Calculated properties

Q: What does r2SCAN give for an O atom (bonded to 2 Ga and 2 Zn; to 2 Ga and 1 Zn without the defect; 3.69 Å from the defect) at an O vacancy (charge +2; the missing O was bonded to 1 In and 2 Ga; nearest metals In at 2.3 Å, Ga at 2.3 Å, Ga at 2.4 Å, In at 2.9 Å and In at 3.4 Å) in amorphous In-Ga-Zn oxide (In:Ga:Zn = 3:2:1) (remark: not checked against measurements; a learned potential made the glass; includes a lasting rearrangement of the glass; without the cell's charged background, about 0.2 eV higher per unit of positive charge; with the core hole its sign may differ)?
A: The initial-state O 1s core-level shift (CLS) from the mean O binding energy in the defect-free film is 0.82 eV and the initial-state O 1s core-level binding energy shift relative to the same atom in the defect-free structure is 0.77 eV.

Q: What does rev-vdW-DF2//r2SCAN+rVV10 give for the etch step (*O)2(*SiCl)SiCl + Cl(g) → (*O)(*SiCl)SiCl2 + *O• (Cl• breaking the Si-O back bond, from the Si side; O inserted in two of its back bonds) on Si(100)(2×1)-Cl, one Cl atop each dimer atom (surface unit cell of 1.18 nm²) (remark: r2SCAN+rVV10 missed its lab check on barriers; a lower path may exist; any barrier to the etchant's arrival is left out; its electronic state is in doubt; other bonds change too; semilocal DFT tends to lower or remove radicals' barriers; the saddle covers only a later part of the step)?
A: The forward activation energy, relative to the initial state (IS) is 0.23 eV.

Q: What does HSE06-D3(BJ)//r2SCAN+rVV10 give for the etch step (*Ge)SiI3 + H(g) → *Ge• + SiHI3(g) (H• breaking the last Si-Ge back bond, from the Si side) on H-Ge(111) surface with each top Ge atom singly terminated (1.25 nm² supercell) (remark: not checked against measurements)?
A: The reactant adsorption energy (negative if bound) is -0.02 eV, the E<sub>rxn</sub> (non-interacting products minus non-interacting reactants) is -0.41 eV, the reaction energy ΔE<sub>r</sub> (free reactants to adsorbed products, desorption excluded) is -1.13 eV and the desorption energy E<sub>des</sub> of the volatile product is 0.71 eV.

Task: estimate the rev-vdW-DF2 result for the reaction SiH3SiH* → SiH3* + SiH* on Si-terminated HfSi(210) (axes b < c < a).
Answer: Si–Si distance at the transition state (breaking bond) 2.74 Å, absolute value of the transition-state imaginary frequency, frozen slab 72 1/cm, net atomic Bader charges summed over the adsorbate in the transition state -0.96 e and zero-point energy correction to the forward activation energy -0.05 eV

Task: estimate the harmonic transition-state theory on optB88-vdW//rev-vdW-DF2 result for the reaction N2H4* → 2 NH2* on Ir(111) precovered with 1.9 hfac per nm² (1.61 nm² cell, hfac: hexafluoroacetylacetonate) (remark: the same calculation in rev-vdW-DF2 missed its lab check on clean surfaces' barriers; the barrier may be too low, as DFT didn't follow the whole path).
Answer: log10(k<sub>1</sub>/s⁻¹), forward step, T = 200 °C 9.5, log10(k<sub>1</sub>/s⁻¹), forward step, T = 300 °C 10.2 and log10(k<sub>1</sub>/s⁻¹), forward step, T = 400 °C 10.7

Q: What does HSE06 give for tin replacing gallium paired with nitrogen replacing arsenic in zinc-blende GaAs [F-43m] (lowest-energy structure taken separately for each charge)?
A: The ΔE^f (q = 0, hydrostatic, ΔV/V<sub>0</sub> = -1.5%) is -102 meV, the ΔE^f (q = 0, hydrostatic, ΔV/V<sub>0</sub> = +1.5%) is 96 meV, the change in defect formation energy at -2% biaxial strain in the (001) plane, most favorable orientation, charge state 0 is -180 meV, the change in defect formation energy at +2% biaxial strain in the (001) plane, most favorable orientation, charge state 0 is 129 meV, the change in defect formation energy at -1% strain under uniaxial stress along [110] for charge state 0, most favorable orientation is -65 meV and the change in defect formation energy at +1% strain under uniaxial stress along [110] for charge state 0, most favorable orientation is 7 meV.

Task: estimate the PBEsol ΔSCF on r2SCAN+rVV10 geometries result for a Cl atom (bonded to 3 Cu of the surface) of the adsorbed product of the step AlCl3 → AlCl2* + Cl* on pristine Cu(111) (coverage = 1.14/nm2) (remark: not checked against measurements; the product may have lower forms).
Answer: Cl 2p3/2 BE shift (after adding the work function of the surface without adsorbates, reference: Cl attached to Al in AlCl<sub>3</sub> vapor) -3.14 eV

Q: What does r2SCAN+rVV10 give for hexafluorobutadiene adsorbed on hydroxylated monoclinic HfO2(001), with 7.6 bridging OH per nm² (adsorbed without dissociation, 0.95/nm²) (remark: not checked against measurements; at best metastable, as a reacted form is lower in r2SCAN+rVV10)?
A: The adsorption energy E<sub>ads</sub> (negative = exothermic) is -0.79 eV.

Q: What does ωB97X-D3(BJ) give for gaseous MoO(acac)2(OH)2 (acac: acetylacetonate)?
A: The μ is 6.46 D.

Q: What does PBEsol on rescaled r2SCAN geometries give for interstitial S in TiSi2 [Fddd] (S takes a site of Si and pushes that atom out, under 1 bar each of H2S and H2, if no compound forms) (remark: not checked against measurements; the lowest interstitial has a host atom off its site, which may take a high barrier to reach)?
A: The log₁₀ solubility of S (S/host atomic ratio) at 400 °C is -20.3 and the log₁₀ solubility of S (S/host atomic ratio) at 800 °C is -13.3.

Task: estimate the HSE06 result for a native nitrogen interstitial paired with iron replacing gallium in wurtzite GaN [P6<sub>3</sub>mc] (charge 0, spin 2, about Cs symmetry, nucleus: N with 3 Ga at 1.92 to 1.95 Å and 1 Fe at 1.99 Å, 1.99 Å from the atom with the most spin, mean of 2 alike).
Answer: ¹⁴N isotropic hyperfine coupling constant 5.27 MHz, ¹⁴N dipolar HFCC A<sub>dip</sub> (A∥ = A<sub>iso</sub> + 2A_dip) 0.94 MHz, C<sub>Q</sub>(¹⁴N) -0.71 MHz, EFG asymmetry parameter η 0.56, N↑ − N↓ in the atom's Voronoi cell 0.114 electrons and spin-up minus spin-down s occupation in the atom's PAW sphere 0.008 electrons

Task: estimate the r2SCAN result for interstitial O near the interface of HfO<sub>2</sub>/SiO<sub>2</sub> on Si(001) (interface 1 (upper (001) face of Si, against SiO<sub>2</sub>), 0.6 Å deep in Si, 2 bonded Si neighbours when charged 0, 2 when charged -2) (remark: one site in one model; one charge is only metastable; its rebonding leaves an atom further out short of a bond; the defect moves or rebonds away from this site; not converged with the cell's size; its depth differs with its charge; the same calculation in HSE06 missed its lab check).
Answer: ε(0/-1) − E<sub>VBM</sub>, Si 3.18 eV and ε(0/-2) − E<sub>VBM</sub>, Si 2.12 eV

Q: What does r2SCAN give for Mo-doped Zn<sub>2</sub>SnO<sub>4</sub> (P<sub>4122</sub>), 6.25% Mo_Zn, 1.5×10²¹ cm⁻³ (periodically repeated neutral dopants, site with 6 O neighbors, r2SCAN lattice constants of the pristine host, no SOC) (remark: not checked against measurements)?
A: The calculated majority-channel Mo d gap-level centroid, E − E<sub>VBM</sub> is 1.89 eV, the calculated bottom of the majority-spin Mo d level in the gap, above the valence band edge is 1.69 eV, the calculated upper edge of the majority-spin Mo d in-gap level relative to the VBM is 2.04 eV, the occupation of the Mo d level in the gap, majority spin is 100 % and the percentage of the majority-spin Mo d level in the gap residing on Mo is 78 %.

Task: estimate the ωB97M-V/SMD//B3LYP-D4 result for the first intermediate in the aqueous cleavage of the Hf-O bond of Hf(OH)3-OHf(OH)3 (a cluster model of HfO2) by H3PO4 (4 further explicit waters, etchant at 1 mol/L, a path on which the metal first binds the new group; at this point: with the bond whole and a new group other than water on the metal).
Answer: Wiberg bond index (WBI) for the Hf-O bond to the departing group 0.46, intrinsic atomic orbital partial charge on the central hafnium atom 1.73 e and leaving O atom charge (IAO) -0.81 e

Task: estimate the r2SCAN result for P on Si's site next to interstitial H in 3C-SiC [F-43m] (3C polytype, charge 0, C3v symmetry, atom: the defect's H, with 1 P, 3 Si and 3 C as neighbours) (remark: the defect has a further local mode, which wasn't calculated).
Answer: Einstein wavenumber ν̃_E in the stiffest direction with the remaining atoms held fixed 1427 1/cm, middle principal Einstein frequency of the atom with the rest of the lattice held fixed 1420 1/cm and single-atom vibrational frequency in the softest direction with all other atoms frozen 1337 1/cm

Task: estimate the LDA on PBEsol geometries result for randomly placed interstitial H atoms in Al3Sc [Pm-3m] (5.8 per 100 lattice sites, begun on the site that a DFT search chose) (remark: the interstitials may not be on their most stable site).
Answer: ΔE per interstitial when the relaxation is started instead from the site chosen by a machine-learned potential 0.05 eV

Task: estimate the BEEF-vdW on rescaled rev-vdW-DF2 geometries result for one Ni atom filling a monovacancy 2.2 Å beneath the Ti(0001) surface (remark: the same calculation in rev-vdW-DF2 missed its lab check on pure metals; magnetic, but relaxed without spin).
Answer: substitution energy relative to bulk Ti and ferromagnetic bulk Ni -0.19 eV and E<sub>seg</sub> (vs. equivalent site 4.5 Å deep, negative when this site is preferred) 0.01 eV

Task: estimate the HSE06 result for missing N atom near the interface of an Al<sub>2</sub>O<sub>3</sub> film on Al<sub>0.25</sub>Ga<sub>0.75</sub>N(0001) (3.5 Å into Al<sub>0.25</sub>Ga<sub>0.75</sub>N from interface 2, N-face Al<sub>0.25</sub>Ga<sub>0.75</sub>N (000-1) / Al<sub>2</sub>O<sub>3</sub>, 4-fold Ga coordination) (remark: one site in one model).
Answer: integrated spin density in charge state +1 0.00 μB and shortest Ga···Ga separation across the vacancy, charge state +1 3.09 Å

Task: estimate the r2SCAN result for a Zn atom (bonded to 3 O; to 4 O without the defect; 1.78 Å from the defect) at an O vacancy holding one H (charge -1; as H on metal; the missing O was bonded to 2 In and 2 Zn; nearest metals Zn at 1.8 Å, In at 1.9 Å, In at 1.9 Å, Zn at 2.5 Å and Zn at 3.1 Å) in amorphous In-Ga-Zn-O (In:Ga:Zn = 5:1:6) (remark: such values missed their lab check; a learned potential made the glass; the structure isn't a minimum in HSE06; metals trap two of the electrons, and in HSE06 such forms are almost never as stable as charge +1).
Answer: C_Q(⁶⁷Zn) -10.0 MHz and EFG asymmetry parameter η 0.64

Task: estimate the PBEsol on HSE06 geometries result for an O vacancy (charge +2; 0.9 Å into the amorphous Hf0.5Zr0.5O2 from the SiO2/Hf0.5Zr0.5O2 interface nearest the channel's lower face; nearest its centre are O at 2.1 Å, Zr at 2.2 Å and O at 2.3 Å) in a stack of Hf<sub>0.5</sub>Zr<sub>0.5</sub>O<sub>2</sub>/SiO<sub>2</sub>/Si(001) (remark: atoms' shifts narrowly missed their lab check; one small model of the interface; includes a wider rearrangement of the stack; atoms move off their sites).
Answer: initial-state O 1s XPS shift produced by the defect at a single atomic site 2.1 Å from its center 0.54 eV, initial-state Zr 3d XPS shift produced by the defect at a single atomic site 2.2 Å from its center -0.04 eV, mean initial-state O 1s core-level shift (CLS) in binding energy due to the defect for 2 atoms at 2.3 Å from its centre 0.31 eV, initial-state Zr 3d XPS shift produced by the defect at a single atomic site 2.4 Å from its center -0.07 eV, initial-state O 1s XPS shift produced by the defect at a single atomic site 2.7 Å from its center 0.21 eV and initial-state O 1s XPS shift produced by the defect at a single atomic site 2.8 Å from its center -0.17 eV

Q: What does r2SCAN give for an In atom (bonded to 6 O; 3.78 Å from the defect) at an O vacancy (charge +2; the missing O was bonded to 2 In and 2 Zn; nearest metals Zn at 2.1 Å, In at 2.3 Å, In at 2.3 Å, Zn at 2.4 Å and Zn at 3.5 Å) in amorphous In-Ga-Zn oxide (In:Ga:Zn = 2:1:3) (remark: such values missed their lab check, which had only other elements; a learned potential made the glass)?
A: The ¹¹⁵In nuclear quadrupole coupling constant (C_Q) is 360 MHz and the EFG asymmetry parameter η is 0.33.

Q: What does ωB97M(2) with measured sublimation enthalpies and rev-vdW-DF2's formation energy of the solid give for the reaction Sc(acac)3(g) + SiH2I2(g) → ScSi(s) + 9/2 C2H2(g) + 6 CO(g) + 7 H2(g) + 2 I(g) (acac: acetylacetonate) (remark: the same calculation in ωB97M-V missed its lab check)?
A: The ΔH<sub>rxn</sub>(298 K) is 24.20 eV.

Task: estimate the r2SCAN+rVV10 result for the etch step CH2F2(g) → CH2F (on 1 O) + F (on 2 Ga), with the surface's O-Ga formed (CH2F2 breaking its C-F bond) on bare (010) surface of β-Ga<sub>2</sub>O<sub>3</sub> (1.37 nm² supercell) (remark: not checked against measurements; the surface is metastable, as it has a lower form).
Answer: activation energy from the adsorbed state 1.18 eV, energy of the transition state with respect to the infinitely separated reactants 0.30 eV and backward barrier 2.77 eV

Q: What does HSE06 give for wz-GaN:Be,Si with 4.17% Be and 4.17% Si as percentages of all cation sites (fully relaxed Ga<sub>44</sub>Be<sub>2</sub>Si<sub>2</sub>N<sub>48</sub> supercell, one special quasi-random structure) (remark: the same calculation in r2SCAN+rVV10 missed its lab check)?
A: The ε<sub>∞</sub> perpendicular to c is 5.02 and the optical dielectric constant along the c-axis is 5.16.